Q: What does r²SCAN with HSE06 band edges give for B vacancy in Ca2B6O11 (space group P21/c) (site 4e at 0.2 0.24 0.31, in the growth that favours it most) (remark: further charges may be stable)?
A: The E_f(q = -3, EF = E_VBM) is 13.16 eV.

Task: estimate the r2SCAN result for ZrPtSi (001) (space group Pnma, #62) (Zr-terminated, with Si beneath).
Answer: surface energy γ 2.48 J m⁻²

Q: What does r²SCAN+U give for the (011) surface of Sr2GaWO6 (space group P21/c) (ending in half a plane of Ga over SrO2)?
A: The avg. surface energy γs is 0.67 J m⁻² and the average isotropic surface stress (positive = tensile) is 0.2 N/m.

Q: What does r²SCAN+rVV10 with HSE06 band edges give for Bi on the P site (Bi_P) in Sr₂ZnBiP (space group P2₁/m, #11) (at the allowed chemical potentials that minimize its formation energy)?
A: The formation energy (EF = Eg/2) is 0.99 eV.

Q: What does r2SCAN give for the (101) surface of ErCu4Al8 (space group I4/mmm) (ending in half a plane of Al over Al and Cu2Al2 and, on the other side, ending in half a plane of Al over ErCu2Al2)?
A: The avg. surface energy γs is 1.29 J m⁻² and the average isotropic surface stress (positive = tensile) is 2.0 N/m.

Q: What does r²SCAN+rVV10 give for Ba₂RhIr (space group R3m, #160)?
A: The magnetic moment per atom is 0.40 Bohr magnetons per atom.

Q: What does r²SCAN+rVV10 with HSE06 band edges give for Zn on the Se site (Zn_Se) in Y₂ZnSe₄ spinel (at the allowed chemical potentials that minimize its formation energy)?
A: The formation energy (EF = Eg/2) is 0.90 eV.

Task: estimate the r2SCAN result for Sc₂Pt₄GaAl (10-11) (space group P-3m1, #164) (terminated by a half layer of Al, with Sc beneath).
Answer: surface energy γ 1.65 J m⁻²

Q: What does r²SCAN+rVV10 with HSE06 band edges give for the Se vacancy (V_Se) in Si₂SeS₃ (space group Cm, #8) (at the allowed chemical potentials that minimize its formation energy)?
A: The formation energy (EF = Eg/2) is 1.62 eV.

Task: estimate the HSE06 result for SrZnPdF₆ (11-20) (space group P312, #149) (F-terminated, with F and F beneath, from the bulk band edges).
Answer: E_vac − E_VBM 8.50 eV

Q: What does r²SCAN+rVV10 with HSE06 band edges give for interstitial S (Sᵢ) in Ta₂PdS₆ (space group C2/m, #12) (at the allowed chemical potentials that minimize its formation energy) (remark: further charges may be stable)?
A: The E_f(q = +2, EF = E_VBM) is 1.20 eV and the E_f(q = 0, EF = E_VBM) is 1.51 eV.

Task: estimate the r²SCAN with HSE06 band edges result for a substitutional S impurity at the O site (S_O) in ZnSeO₃ (space group Pnma, #62) (crystallographic site 8d, x/a = 0.19, y/b = 0.08, z/c = 0.37) (remark: further charges may be stable).
Answer: (+4/+3) charge transition level above the VBM 0.40 eV, (+4/+3) charge transition level below the CBM 4.78 eV, (+3/+2) charge transition level above the VBM 0.70 eV, (+3/+2) charge transition level below the CBM 4.48 eV, (+2/0) charge transition level above the VBM 1.27 eV and (+2/0) charge transition level below the CBM 3.91 eV

Q: What does r²SCAN+rVV10 give for CaInI2Br (space group P21/m)?
A: The energy cost of exfoliation per unit area (ΔE_exf) is 11.2 meV/Å^2, the layer exfoliation energy (ΔE_exf) is 61 meV atom⁻¹ and the E_exf (unrelaxed layer) is 14.3 meV/Å^2.

Task: estimate the r2SCAN result for AgZnScF₆ (10-10) (space group P-31c, #163) (terminated by Zn (out of ZnSc), with a half layer of F, a half layer of F, Sc (out of ZnSc) and Ag₂F₄ beneath).
Answer: surface energy γ 0.58 J m⁻²

Task: estimate the r²SCAN+rVV10 with HSE06 band edges result for a substitutional Pb impurity at the Bi site (Pb_Bi) in rhombohedral Bi₂Te₃ (at the allowed chemical potentials that minimize its formation energy).
Answer: formation energy (EF = Eg/2) 0.07 eV

Task: estimate the r2SCAN result for a disordered solid solution of Ti₅Ge₀.₇₅Si₂.₂₅ (space group P6₃/mcm, #193).
Answer: E_form -0.79 eV/atom